Simulation summary

- MnAg3Se4 (space group I-42m), alternating spin-up and spin-down (001) planes: HSE largest atomic spin magnetic moment 3.529 Bohr magnetons
- Ru8Si (space group I4/mmm), +2.4% [110] uniaxial strain, lateral dimensions fixed: r²SCAN density of states within about 0.2 eV of the Fermi energy 0.913 states/eV per atom, σ (uniaxial, tension positive) 10.37 GPa
- C8H9NTe (space group P-1): r2SCAN+D3(BJ) electron band mass 1.12 m₀
- GdNbS4 (space group C2/c): GGA-PBEsol largest atomic spin magnetic moment 6.772 Bohr magnetons
- Mg2Be3S4Se (space group Imm2): r²SCAN electron band mass 0.43 m₀
- Au2Ag2In (space group C2/c): HSE computed electronic band gap 0.0 eV
- HfSn3Se8 (space group P-3m1): HSE06+D3(BJ) computed smallest direct gap 0.962 eV
- Na3NbSe2Te2 (space group Fmm2): r2SCAN+rVV10+SOC direction-averaged hole mass mh (harmonic mean) 0.498 m₀